Computed values

formula & symmetry & system & functional & remark & result \\
\hline
SrZn2As2 & Pnma & - & r2SCAN & - & crystal density 5.57 g/cm^3; signed distance to the hull of all other phases (positive above) 29 meV per atom; cohesive energy of the solid 2.88 eV atom⁻¹ \\
ZnIn$_{2}$GeN$_{4}$ & Pc, #7 & (230) face & r²SCAN+rVV10 & may be polar & surface formation energy 1.79 J m-2 \\
lead pyrotantalate & Cmc2$_{1}$, #36 & - & HSE06 & - & theoretical bandgap energy 4.11 eV \\
MnPtBe2 & Fm-3m & neutral Mn vacancy & r2SCAN & - & vacancy-induced change in total magnetic moment -4.36 μ_B \\
LaIrAs & I41md & - & r2SCAN & - & mean atomic volume 22.2 Å³ per atom \\
Mn$_{10}$Ge$_{3}$Si$_{3}$ & Amm2, #38 & - & r2SCAN & - & modulus of rigidity 77 GPa; modulus of elasticity 192 GPa \\
tetragonal CePd₂Si₂ & I4/mmm & - & r2SCAN & - & crystal density 7.66 g/cm^3; signed distance to the hull of all other phases (positive above) -51 meV per atom; cohesive energy of the solid 5.24 eV atom⁻¹; electronic density of states at the Fermi level N(E$_{F}$) 0.63 per eV per atom \\
rhombohedral Ba$_{2}$BiSbO$_{6}$ & - & (11$\bar{2}$0) face & r2SCAN & may be polar & surface formation energy 1.34 J m-2 \\
Ge$_{8}$Se$_{7}$S & P$\bar{1}$, #2 & Cl incorporated on the Se sublattice (Cl$_{\mathrm{Se}}$) & a hydrogen-like model (on r²SCAN+rVV10's band mass) & a hydrogen-like estimate & min(E$_{T}$ − E$_{V}$, E$_{C}$ − E$_{T}$) for the deepest defect level in HSE06 0.01 eV; chlorine donor binding energy below the conduction band edge with the HSE06 hybrid functional 0.01 eV \\
Sr2PdGa & R3m & (0001) surface & RPA, on RPBE's structures & - & adsorption energy ΔE$_{ads}$ of H at the random-phase approximation (RPA) level -0.45 eV \\
BaRu$_{2}$O$_{6}$ & P$\bar{3}$1m, #162 & - & r2SCAN & - & crystal density 5.38 g/cm^3; signed distance to the hull of all other phases (positive above) -34 meV per atom; cohesive energy of the solid 5.19 eV atom⁻¹ \\
rubidium cadmium chloride & Pnma, #62 & - & r²SCAN+U, scaled to measurement & - & Mn²⁺ emission energy (r2SCAN+U) 1.95 eV \\
FeVTe$_{2}$ & P$\bar{3}$m1, #164 & (10$\bar{1}$1) face & r2SCAN & perhaps lowered by a distortion & surface formation energy 0.37 J m-2 \\
Ta$_{3}$Co & Pm$\bar{3}$n, #223 & (100) face & r2SCAN & - & surface formation energy 2.95 J m-2 \\
chalcopyrite copper gallium telluride & - & - & HSEsol & - & mean atomic volume 26.6 Å³ per atom \\
MnAu$_{2}$ & I4/mmm, #139 & - & r2SCAN & - & formation energy -0.30 eV atom⁻¹ \\